Mn-for-Sc substitution at the Σ3 (112)[1-10] STGB of L1₂-ordered Al3Sc (1.22 solute atoms per nm²) was studied in GGA-PBEsol, where its manganese solute magnetic moment equals 2.22 μ_B.

Within LDA, Mn at the Σ3(111)[1-10] symmetric tilt CTB of fcc Ir (substituting for Ir, 3.12 solute atoms per nm²) is found to have a manganese solute magnetic moment of 2.26 μ_B.

Mn substituting for Ni at the Σ7 (321)[-111] symmetric tilt grain boundary in CsCl-type NiAl (3.26 solute atoms per nm²) was studied in LDA, where its manganese solute magnetic moment equals 2.68 μ_B.

Within GGA-PBEsol, Mn solute at the (11-24)[1-100] STGB in hcp Ru (substituting for Ru, 3.1 solute atoms per nm²) is found to have a manganese solute magnetic moment of 3.04 μ_B.

Within LDA, manganese at the Σ11 [1-10](332) symmetrical tilt grain boundary in body-centered cubic molybdenum (substituting for Mo, 1.07 solute atoms per nm²) (remark: the functionals differ on the solute's moment) is found to have a manganese solute magnetic moment of 0.00 μ_B.

substitutional Mn on the Co sublattice at the Σ3 (112)[1-10] symmetric tilt boundary in fluorite CoSi2 (2.89 solute atoms per nm²) was studied in LDA (remark: the solute changed the boundary's structure), where its manganese solute magnetic moment equals 1.64 μ_B.